1. In2Al3As4Sb [Cm]: LC-ωPBE calculated minimum direct band gap 6.158 eV